an extra Pt atom in amorphous Al2O3, charge +3, Fermi level at mid-gap, mean over cells' lowest sites
functional: PBEsol on r2SCAN geometries
remark: not checked against measurements; a learned potential made the glass
solution energy (against bulk Pt): 5.88 eV
solution energy (against a free Pt atom): -0.54 eV

AlSc (Pm-3m), Ti_Al, rich limits set by the pure elements or spontaneous vacancies, ignoring other compounds
functional: r2SCAN
remark: not checked against measurements
solution energy (Sc-rich, Ti from bulk Ti): -0.73 eV
solution energy (Al-rich, Ti from bulk Ti): 0.25 eV